## tetragonal intermetallic Fe2CoPd [#139]
RPA@PBEsol results
remark: doubtful: it includes the strain energy of another functional's geometry
energy of formation: -0.05 eV/atom

## Rb2TeCl4Br2 [I4/mmm]
PET-OMat-S+D3(BJ) (machine-learned potential) results
energy of formation: -1.51 eV/atom